Simulation summary

NbW2S3Te3 (space group Cm, #8) by HSE06 hybrid DFT (remark: doubtful: it includes the strain energy of another functional's geometry) → E_f -0.60 eV/atom
GaAl4P2Sb3(010) surface (space group Cm, #8), 6.2 Å slab by rev-vdW-DF2 → ionisation energy 5.29 eV
Nb3Mo2Ru, (010) film, about 14 Å thick ({110} on the underlying cubic axes), with Co for the outermost Ru by HSE06 hybrid DFT (remark: doubtful) → workfunction 4.29 eV
Nb3Br8, isolated sheet by HSE06 hybrid DFT (remark: doubtful) → workfunction 4.48 eV
Ga2Al3AsSb4(010) surface (space group Cm, #8), 8.6 Å slab by r2SCAN meta-GGA → surface energy σ 0.62 J/m²
hollandite-type MnO2(110) surface, 6.9 Å slab by HSE06 hybrid DFT (remark: not the ground state) → mean nearest-neighbour distance 1.829 Å, film thickness (nucleus to nucleus) 5.978 Å, shortest interatomic distance 1.800 Å
Sc2CuSi3 (space group Fmmm, #69), substitutional Zn on the Cu site, 1 out of 6 by HSE06 hybrid DFT → electronic DOS in a window of about ±0.4 eV centered on the Fermi energy 0.246 states/eV per atom
Ca3MnN4 (space group Pmn21, #31), substitutional Sc on the Ca site (site 1 of 2), 1 out of 12 by r2SCAN meta-GGA → ΔE_sub -1.58 eV